{"formula": "WAs2", "sg": "Cmc21", "case": "uniaxial strain ∥ [001]: -0.5%", "xc": "r²SCAN-L", "density of states within about 0.2 eV of the Fermi energy [states/eV per atom]": 0.199}